DFT results

When S on O's site next to Sc on Hf's site in monoclinic HfO2 [P21/c] (charge 0, spin 1/2, on the O site with 3 Hf at a mean 2.08 Å, about C1 symmetry, nucleus: O with 3 Hf at 2.08 to 2.15 Å, 2.99 Å from the atom with the most spin) is calculated with r²SCAN on HSE06 geometries (remark: this charge is never the stable one; in a test radical the isotropic part was over 25% off the all-electron value), the ¹⁷O A_iso is -8.79 MHz and the axial component of the ¹⁷O hyperfine tensor, (A∥ − A_iso)/2 is -4.46 MHz.
When a complex of a Ge-on-Al substitution and a La-on-Al substitution in α-alumina (charge 0, spin 1/2, about C1 symmetry, nucleus: O with 2 Al at 1.81 to 1.94 Å, 1 Ge at 1.98 Å and 1 La at 2.15 Å, 1.98 Å from the atom with the most spin) is calculated with DD-PBE0 on HSE06 geometries (remark: this charge is never the stable one), the ¹⁷O A_iso is -39.6 MHz, the axial component of the ¹⁷O hyperfine tensor, (A∥ − A_iso)/2 is -10.8 MHz, the ¹⁷O CQ is 4.50 MHz and the Voronoi spin population of the atom is 0.063 electrons.
When an Ag-on-Zr substitution in monoclinic zirconia [#14] (charge +2, spin 1/2, about C1 symmetry, nucleus: O with 1 Ag at 2.06 Å and 3 Zr at 2.19 to 2.38 Å, 2.72 Å from the atom with the most spin) is calculated with PBEsol on HSE06 geometries (remark: a lower, rearranged state exists), the ¹⁷O A_iso is -1.82 MHz, the axial component of the ¹⁷O hyperfine tensor, (A∥ − A_iso)/2 is -4.91 MHz, the ¹⁷O CQ is -7.08 MHz and the Voronoi spin population of the atom is 0.030 electrons.